Computed values

Formula	Symmetry	Functional	Result
Ag₂BeGeSe₄	I4̄	HSE06 with spin–orbit coupling	intrinsic Seebeck coefficient at 900 K -615 μV K⁻¹
Sc₂RuAg	P4/mmm	DFT (r2SCAN)	resistivity ρa at T = 300 K 18 μΩ-cm; resistivity parallel to c at 300 K 7.0 μΩ-cm